formula; case; theory; remark; O 1s XPS binding energy shift (initial-state approximation) referenced to the mean of all O sites in the defect-free film [eV]; initial-state oxygen 1s core-electron binding energy minus that of the same atom without the defect [eV]
amorphous InGaZnO4 (cooled at 3 K/ps); "O atom (bonded to 2 In and 1 Zn; 3.13 Å from the defect) at an O vacancy holding one H (charge -1; as H on metal; the missing O was bonded to 3 Ga; nearest metals Ga at 1.9 Å, Ga at 2.4 Å, Ga at 2.5 Å, Ga at 2.7 Å and Zn at 3.4 Å)"; r2SCAN; "not checked against measurements; a learned potential made the glass; it may ionize in a larger cell; metals trap two of the electrons, and in HSE06 such forms are almost never as stable as charge +1; without the cell's charged background, about 0.2 eV higher per unit of positive charge; with the core hole its sign may differ"; -0.33; -0.09